compound, space group, system, functional, remark, result
HfSi, No. 63, -, WC, doubtful, mean Fermi velocity 5.210 10⁵ m/s
SrLaIr, No. 156, -, LDA+SOC, doubtful, mean Fermi velocity 3.292 10⁵ m/s
Sc2ZrZn, P4/mmm, -, HSE, doubtful, mean Fermi velocity 3.140 10⁵ m/s
hexagonal close-packed Al, -, -1.6% uniaxial strain along [0001], HSE, -, "mean Fermi velocity 16.59 10⁵ m/s; uniaxial stress, positive in tension -1.156 GPa"
AgPdZn2, No. 123, -, WC, doubtful, mean Fermi velocity 9.477 10⁵ m/s
SrAlLaIn, P4mm, -, r²SCAN, doubtful, mean Fermi velocity 4.823 10⁵ m/s
TaPd, No. 129, -1.5% biaxial strain in the (001) plane, HSE, doubtful, mean Fermi velocity 6.147 10⁵ m/s
ordered In0.75Ga0.25, No. 221, -, GGA-PBEsol, doubtful, mean Fermi velocity 11.20 10⁵ m/s
TiTaIn2, No. 123, -, HISS, doubtful, mean Fermi velocity 6.188 10⁵ m/s
MgLa2Y, No. 119, -, r2SCAN+SOC, -, mean Fermi velocity 2.509 10⁵ m/s
TiNbGaAl, No. 47, +2% biaxial strain in the (100) plane, HSE, -, "mean Fermi velocity 6.119 10⁵ m/s; energy relative to the unstrained cell 4.420 meV/atom; mean in-plane stress, positive in tension 1.981 GPa"
BaCuSi2, No. 166, -, HSE, doubtful, mean Fermi velocity 6.479 10⁵ m/s
AuPbAs, No. 156, -, GGA-PBEsol, doubtful, mean Fermi velocity 9.436 10⁵ m/s
AlGa2Ge, P4/mmm, -, rVV10, doubtful, mean Fermi velocity 11.30 10⁵ m/s
MgSn, No. 221, on the lattice of InSn, GGA-PBEsol, doubtful, mean Fermi velocity 12.14 10⁵ m/s
Zr3Te, No. 221, -, optB88-vdW, doubtful, mean Fermi velocity 3.348 10⁵ m/s
ScLaAgCu, No. 216, -, WC, doubtful, mean Fermi velocity 2.867 10⁵ m/s
W2RuCu, No. 65, on the lattice of W2RuPt, SOGGA11, doubtful, mean Fermi velocity 4.358 10⁵ m/s
LiRh, No. 187, -, GGA-PBEsol, doubtful, "mean Fermi velocity 3.476 10⁵ m/s; Drude plasma energy (along c) 0.604 eV; resistivity times mean free path, ρλ (along c) 798.8 10⁻¹⁶ Ω m²"
CaSn2Sb, No. 123, -4.5% biaxial strain in the (001) plane, r2SCAN+D3(BJ), doubtful, mean Fermi velocity 8.738 10⁵ m/s; energy relative to the unstrained cell 25.89 meV/atom
RuAl3, No. 164, -, M06-SX, doubtful, mean Fermi velocity 8.349 10⁵ m/s
Zr2ReRh, No. 123, on the lattice of Zr2FeRh, HSE, doubtful, mean Fermi velocity 4.823 10⁵ m/s
AuZn2Ga, No. 123, -, vdW-DF3-opt1, doubtful, mean Fermi velocity 9.679 10⁵ m/s
Ti2MoAu, Fm-3m, -, r²SCAN, -, "mean Fermi velocity 3.152 10⁵ m/s; Drude plasma energy (mean over directions) 4.513 eV; resistivity times mean free path, ρλ (mean over directions) 8.846 10⁻¹⁶ Ω m²"